| Crystal | Space group | Theory | Density of states within about 0.2 eV of the Fermi level [states/eV per atom] |
|---|---|---|---|
| WAg2Ni2 | C2/m | AM05 | 0.399 |